First-principles data

Task: estimate the r²SCAN+U result for GaCoLu2O6 [P21/c, no. 14].
Answer: theoretical minimum direct energy gap 2.06 eV

Q: What does HSEsol give for zinc telluride [P42/mnm, no. 136]?
A: The theoretical minimum direct energy gap is 2.33 eV, the calculated density is 5.44 g/cm^3 and the energy relative to competing phases is 59 meV atom⁻¹.
Measurements on ZnTe (F-43m) find a band gap of 2.26 eV (bulk). Measurements on ZnTe (zincblende, F-43m) find a density of 5.65 g/cm³ (300 K).

Q: What does r²SCAN+D4 give for ZnCN2 [P63/mmc]?
A: The theoretical minimum direct energy gap is 2.31 eV.

Task: estimate the r²SCAN result for iron metagermanate [P-1, no. 2].
Answer: theoretical minimum direct energy gap 0.43 eV

Task: estimate the HSE06 result for LuInGa2O6 [P-3m1].
Answer: theoretical minimum direct energy gap 3.83 eV and calculated density 7.45 g/cm^3

Q: What does r²SCAN give for marcasite-type RuAs2 [Pnnm]?
A: The theoretical minimum direct energy gap is 0.94 eV.

Q: What does HSE06 give for Ca3SbCl3 [Pm-3m, no. 221]?
A: The theoretical minimum direct energy gap is 2.68 eV.

Task: estimate the HSE06+D3 result for SnHfSe2S [Pnma, no. 62].
Answer: theoretical minimum direct energy gap 1.10 eV, calculated density 6.72 g/cm^3 and energy relative to competing phases 1 meV atom⁻¹

Task: estimate the HSE06 result for CdSmCsTe3 [Cmcm, no. 63] (remark: 4f levels left out).
Answer: theoretical minimum direct energy gap 2.27 eV

Task: estimate the HSEsol result for GaCdLi3S4 [I-4, no. 82].
Answer: theoretical minimum direct energy gap 3.27 eV, calculated density 3.17 g/cm^3 and energy relative to competing phases 170 meV atom⁻¹

Task: estimate the HSE06 result for InBa2BSe5 [Pmm2, no. 25].
Answer: theoretical minimum direct energy gap 1.87 eV

Q: What does HSE06 give for PdLiKS2 [C2/m, no. 12]?
A: The theoretical minimum direct energy gap is 2.29 eV.

Q: What does HSE06 give for Tb2Ba3O5I2 [P42/mnm, no. 136] (remark: 4f levels left out)?
A: The theoretical minimum direct energy gap is 4.97 eV.

Q: What does HSE06+D3 give for cyanogen chloride [Pmmn, no. 59]?
A: The theoretical minimum direct energy gap is 7.39 eV, the calculated density is 1.66 g/cm^3 and the energy relative to competing phases is 486 meV atom⁻¹.

Task: estimate the r²SCAN result for tantalum dinitride [P21/c, no. 14].
Answer: theoretical minimum direct energy gap 0.98 eV

Task: estimate the HSE06 result for Sc2LiBCl2 [P-3m1, no. 164].
Answer: theoretical minimum direct energy gap 0.58 eV

Q: What does HSE06 give for TlAsTeO6 [P-31c, no. 163]?
A: The theoretical minimum direct energy gap is 3.47 eV.

Q: What does r²SCAN+rVV10 give for MgSO3·6H2O [R3, no. 146]?
A: The theoretical minimum direct energy gap is 5.68 eV.

Q: What does HSE06 give for potassium tellurite [Cm, no. 8]?
A: The theoretical minimum direct energy gap is 4.93 eV, the calculated density is 3.38 g/cm^3 and the energy relative to competing phases is 37 meV atom⁻¹.

Q: What does r²SCAN+rVV10 give for Li4Na2S3 [P4/nmm, no. 129]?
A: The theoretical minimum direct energy gap is 3.83 eV.

Q: What does HSE06+D3 give for Bi2S3 [Pnma]?
A: The theoretical minimum direct energy gap is 1.89 eV, the calculated density is 7.26 g/cm^3 and the energy relative to competing phases is -91 meV atom⁻¹.
Experimentally, it has a density of 6.8 g/cm³ (bismuthinite). Experimentally, Bi2S3 (Pnma) has a smallest direct gap of 1.7 eV (electrodeposited film).

Q: What does HSE06 give for CsAuSe [Cmcm]?
A: The theoretical minimum direct energy gap is 2.84 eV.

Task: estimate the r²SCAN result for KCuCrF6 [I-4m2].
Answer: theoretical minimum direct energy gap 0.66 eV

Q: What does r²SCAN+U+rVV10 give for Ti2MnCl6 [C2/m, no. 12]?
A: The theoretical minimum direct energy gap is 2.18 eV.

Task: estimate the HSE06 result for rubidium phosphate [I-42m, no. 121].
Answer: theoretical minimum direct energy gap 5.05 eV

Q: What does r²SCAN give for RhLiSiO4 [P4122, no. 91]?
A: The theoretical minimum direct energy gap is 2.49 eV.

Task: estimate the HSE06 result for mazorite (barium phosphate).
Answer: theoretical minimum direct energy gap 7.03 eV

Q: What does HSE06 give for ordered Cs0.8Rb0.2I [I4/m, no. 87]?
A: The theoretical minimum direct energy gap is 4.86 eV.

Task: estimate the HSE06 result for BeRbSb [P63/mmc, no. 194].
Answer: theoretical minimum direct energy gap 1.52 eV

Q: What does r²SCANh give for Al3AgS5 [P1, no. 1]?
A: The theoretical minimum direct energy gap is 4.02 eV, the calculated density is 3.02 g/cm^3 and the energy relative to competing phases is 12 meV atom⁻¹.

Q: What does HSE06 give for GaRb3P2 [Immm, no. 71]?
A: The theoretical minimum direct energy gap is 1.68 eV.

Q: What does r²SCAN give for CdLi4O3 [Cm, no. 8]?
A: The theoretical minimum direct energy gap is 2.55 eV.